interstitial diffusion of Cu along the (11-22) twin boundary of WC-type TaN | r2SCAN (remark: not checked against measurements) | energy of the defect at the boundary minus that of the same defect in bulk TaN: -7.62 eV